Computed values

r2SCAN+rVV10 run on GeSb2S2Te2 (R3m, rhombohedral) finished: atomic volume = 27 A^3/atom